crystal & space group & functional & remark & total magnetic moment per atom [μ_B/atom] \\
\hline
Cd$_2$ICl & P3m1 & r2SCAN+rVV10 & - & 0.00 \\
TcTaK$_2$N$_4$ & P2$_1$ & r2SCAN+rVV10 & - & 0.00 \\
cubic Laves phase Al$_2$La & - & DFT (PBEsol) & - & 0.00 \\
Ti$_3$Te & Pm$\bar{3}$n & DFT (r2SCAN) & - & 0.35 \\
CaGeP2 & Pna21 & r2SCAN+rVV10 & - & 0.00 \\
CrBeBO$_4$ & C2/m & DFT (PBE) & - & 0.00 \\
SnMg$_2$ & P$\bar{6}$2m & DFT (PBE) & - & 0.00 \\
K2FeAlO4 & Pc & r2SCAN+U & - & 0.00 \\
POF$_3$ & P$\bar{3}$m1 & PBE+D3 & - & 0.00 \\
SrTeO$_3$ & P2$_1$/c & DFT (r2SCAN) & - & 0.00 \\
CsYS2 & P63/mmc & r2SCAN+rVV10 & - & 0.00 \\
OsCoO$_4$ & I$\bar{4}$ & DFT (PBE) & - & 0.17 \\
K2InH2(BH4) & P21/m & r2SCANh & - & 0.00 \\
V$_2$SrSb$_2$ & I4/mmm & DFT (r2SCAN) & - & 0.00 \\
Ag$_3$Rb$_3$F$_{13}$ & P1 & DFT (r2SCAN) & the magnetic order is undecided & 0.05 \\
tetragonal spinel Rh$_2$CuO$_4$ & - & hybrid DFT (HSE06) & - & 0.00 \\
PtZrP & P$\bar{6}$m2 & DFT (r2SCAN) & - & 0.00 \\
Al$_2$MgSiAs$_4$ & I$\bar{4}$ & DFT (r2SCAN) & - & 0.00 \\
CoFe$_3$Lu$_2$ & Pmna & DFT (r2SCAN) & - & 1.16 \\
Zr$_2$MgN & R$\bar{3}$m & DFT (r2SCAN) & - & 0.00 \\
K2HfS3 & Cmc21 & r2SCAN+rVV10 & - & 0.00 \\
ReInTl$_2$O$_6$ & Fm$\bar{3}$m & r2SCAN+rVV10 & - & 0.00 \\
R-Nb$_2$O$_5$ & C2/m & DFT (r2SCAN) & - & 0.00 \\
L12 Pt$_3$Sc & - & DFT (PBE) & - & 0.00 \\
TaYSr$_2$O$_6$ & I4/m & r2SCANh & - & 0.00 \\
hexagonal BaF$_2$ & - & DFT (r2SCAN) & - & 0.00 \\
cubic SnCsCl$_3$ & - & r2SCAN+rVV10 & - & 0.00 \\
Sn$_4$Ni$_8$CaSr & I422 & DFT (r2SCAN) & - & 0.00 \\
SnBr$_2$ & Pnma & r2SCAN+rVV10 & - & 0.00 \\
Pt$_3$Y$_2$Si & P2$_1$ & DFT (r2SCAN) & - & 0.00 \\
Mo$_2$Pa$_2$O$_{11}$ & P$\bar{1}$ & DFT (r2SCAN) & - & 0.00 \\
CaRb$_2$H$_4$ & I4/mmm & DFT (r2SCAN) & - & 0.00 \\